Calculations on WMo2 in P-1, no. 2 (-1.5% equibiaxial strain in (010)) with MVS yield a density of states N(E) averaged over approximately EF ± 0.2 eV of 0.516 states/eV per atom.

Calculations on NbCu3 in I4/mmm, no. 139 with LAK yield a density of states N(E) averaged over approximately EF ± 0.2 eV of 0.361 states/eV per atom and a Fermi velocity averaged over the Fermi surface of 4.159 10⁵ m/s.

Calculations on Hf2ZrC2N in I4mm, no. 107 with r²SCAN yield a density of states N(E) averaged over approximately EF ± 0.2 eV of 0.193 states/eV per atom, a free-carrier plasma energy averaged over all directions of 5.599 eV, an intraband plasma frequency ωp (E ∥ ab) of 5.693 eV, a c-axis unscreened plasma energy of 5.407 eV, a (ρλ)_avg over directions of 13.91 10⁻¹⁶ Ω m² and a basal-plane ρλ of 13.46 10⁻¹⁶ Ω m².

Calculations on Mg7Sb in P-6m2, no. 187 with r2SCAN+SOC yield a density of states N(E) averaged over approximately EF ± 0.2 eV of 0.317 states/eV per atom.

Calculations on PtZnGa in P-62m, no. 189 with r²SCAN yield a density of states N(E) averaged over approximately EF ± 0.2 eV of 0.230 states/eV per atom.

With PBEsol, we obtain for TaW5 in Cmmm, no. 65 (3 GPa) a density of states N(E) averaged over approximately EF ± 0.2 eV of 0.377 states/eV per atom.

Calculations on MnFe2 in Cmcm, no. 63 (-2.4% equibiaxial strain in (100)) with HSE06 yield a density of states N(E) averaged over approximately EF ± 0.2 eV of 0.710 states/eV per atom, a strain energy per atom of 24.89 meV/atom and a half-trace of the in-plane stress tensor (compression negative) of -16.77 GPa.

With PBEsol, we obtain for Ti4TaV3Mn2 in Amm2 a density of states N(E) averaged over approximately EF ± 0.2 eV of 1.493 states/eV per atom.

With vdW-DF-cx, we obtain for CuO (copper(II) oxide) in P42/mmc, no. 131 (+4.5% equibiaxial strain in (100)) a density of states N(E) averaged over approximately EF ± 0.2 eV of 0.559 states/eV per atom, a Fermi velocity averaged over the Fermi surface of 2.922 10⁵ m/s, a strain energy per atom of 39.91 meV/atom and a half-trace of the in-plane stress tensor (compression negative) of 12.61 GPa.

Calculations on Y5RuAl4 in P4/mmm, no. 123 with PBEsol yield a density of states N(E) averaged over approximately EF ± 0.2 eV of 0.353 states/eV per atom, an arithmetic mean of the Voigt and Reuss shear moduli of 43.93 GPa, a polycrystalline Young's modulus (Hill) of 110.7 GPa, an elastic modulus C11 of 120.7 GPa, an elastic modulus C12 of 56.53 GPa and an elastic modulus C13 of 62.04 GPa.

With HSE06, we obtain for V2CuAl in P4/mmm, no. 123 a density of states N(E) averaged over approximately EF ± 0.2 eV of 0.607 states/eV per atom, a Fermi velocity averaged over the Fermi surface of 4.588 10⁵ m/s, an arithmetic mean of the Voigt and Reuss shear moduli of 48.55 GPa, a polycrystalline Young's modulus (Hill) of 132.9 GPa, an elastic modulus C11 of 195.9 GPa and an elastic modulus C12 of 192.5 GPa.

Calculations on Nb3CN2 in Amm2, no. 38 with HSE06 yield a density of states N(E) averaged over approximately EF ± 0.2 eV of 0.174 states/eV per atom, an arithmetic mean of the Voigt and Reuss shear moduli of 175.7 GPa, a polycrystalline Young's modulus (Hill) of 441.2 GPa, a Hill-averaged Poisson ratio of 0.256, a speed of sound (longitudinal, polycrystalline) of 8.354 km s⁻¹ and a polycrystalline transverse sound velocity of 4.787 km s⁻¹.

With vdW-DF2, we obtain for TiCo2ZnGe2 in P-3m1 (on the lattice of ScCo2ZnGe2) a density of states N(E) averaged over approximately EF ± 0.2 eV of 0.916 states/eV per atom.

Calculations on LaAgMgIn4 in P4/mmm with SOGGA yield a density of states N(E) averaged over approximately EF ± 0.2 eV of 0.423 states/eV per atom.

With LDA, we obtain for HfAs2 (hafnium diarsenide) in P4/nmm, no. 129 a density of states N(E) averaged over approximately EF ± 0.2 eV of 0.306 states/eV per atom.

Calculations on ZrNb2Si2 in P4/mbm with vdW-DF-cx yield a density of states N(E) averaged over approximately EF ± 0.2 eV of 0.273 states/eV per atom.

Calculations on RuNi2Cu in P-6m2 (+1% biaxial strain in the (11-20) plane) with HSE06 yield a density of states N(E) averaged over approximately EF ± 0.2 eV of 0.629 states/eV per atom, a Fermi velocity averaged over the Fermi surface of 5.254 10⁵ m/s, a strain energy per atom of 2.519 meV/atom and a half-trace of the in-plane stress tensor (compression negative) of 3.448 GPa.

Calculations on ScTi2Zn6 in P6/mmm, no. 191 (same cell size and shape as ScZr2Zn6) with AM05 yield a density of states N(E) averaged over approximately EF ± 0.2 eV of 0.866 states/eV per atom.

Calculations on Hf4Si3Ge in Pmm2 with MS-B86bl yield a density of states N(E) averaged over approximately EF ± 0.2 eV of 0.329 states/eV per atom.

Calculations on HfNb2Mo3 in P4/mmm, no. 123 with OFR2 yield a density of states N(E) averaged over approximately EF ± 0.2 eV of 1.079 states/eV per atom.

With HSE06, we obtain for WMoPt2 in P4/mmm, no. 123 a density of states N(E) averaged over approximately EF ± 0.2 eV of 0.553 states/eV per atom, a Fermi velocity averaged over the Fermi surface of 5.423 10⁵ m/s, an arithmetic mean of the Voigt and Reuss shear moduli of 165.3 GPa, a polycrystalline Young's modulus (Hill) of 422.5 GPa, an elastic modulus C11 of 703.4 GPa and an elastic modulus C12 of 58.28 GPa.

With AM05, we obtain for La3YO in Pm-3m, no. 221 (0.5 GPa) a density of states N(E) averaged over approximately EF ± 0.2 eV of 0.836 states/eV per atom.

With BLYP+SOC, we obtain for LiZrIrNi in F-43m, no. 216 a density of states N(E) averaged over approximately EF ± 0.2 eV of 0.305 states/eV per atom.

With SCAN, we obtain for Sc6SiGeC2 in Fm-3m (-0.8% biaxial strain in the (001) plane) a density of states N(E) averaged over approximately EF ± 0.2 eV of 0.444 states/eV per atom.